* rhombohedral NiIr3Sb12 (R-3, no. 148): r2SCAN+rVV10 Ni 3d orbital occupancy per atom 8.9, nickel 3d band centre (filled states only, Fermi level at zero) -2.95 eV, Ir 5d orbital occupancy per atom 8.1, iridium 5d band centre (filled states only, Fermi level at zero) -3.75 eV, Sb 5s orbital occupancy per atom 1.7, antimony 5s band centre (filled states only, Fermi level at zero) -10.10 eV